First-principles data

- Sc6O5 [C2/m]: PBEsol B0 167 GPa
- V2W2O11 [R-3m]: r2SCAN+U B0 53 GPa
- Mg2ZnSe6 [P21/c]: r2SCAN+rVV10 B0 60 GPa
- TlBa6Zr6TaO21 [R-3]: r2SCAN B0 165 GPa
- AlMoO3 [P63/mmc]: r2SCAN+U B0 217 GPa
- Sc2Tc3Al [P63/mmc]: r2SCAN B0 168 GPa
- KIrSe2 [R-3m]: r2SCAN+rVV10 B0 67 GPa
- Li2PdSn [F-43m]: r2SCAN+rVV10 B0 75 GPa
- Bi3Fe2GaO9 [Cc]: r2SCAN+U B0 111 GPa
- Sr4Dy4AgCu2AuTe6Se6 [Pm]: r2SCAN+rVV10 B0 49 GPa
- HfFe3 [P63/mmc]: r2SCAN B0 159 GPa
- Hg2TiO4 [Fddd]: r2SCAN+U B0 53 GPa